Calculations on a 5-atom Mg cluster on the β-Si3N4(10-10) surface terminated by 4.5 NH2 and 4.5 NH per nm² (minimum-energy configuration found, non-reacted with the surface) with r2SCAN+rVV10 (remark: this method missed its lab check; may include a change of the surface itself) yield a detachment energy of one atom to an isolated adatom of 0.58 eV.